- Al2Au4Ca3 in C2/m: DFT-r2SCAN bulk modulus 67 GPa